Calculated properties

Formula & System & Method & Average Born effective charge of Sr [e] & Average Born effective charge of Hf [e] & Average Born effective charge of O [e] \\
\hline
Sr-doped polar orthorhombic (Pca2_1) HfO2 with Sr on 3.12% of cation sites, compensating vacancies on 1.56% and uncompensated vacancies on 1.56% of the O sites & stress-free, one quasi-random Hf31SrO62 cell & r2SCAN+rVV10 & 2.71 & 5.13 & -2.61 \\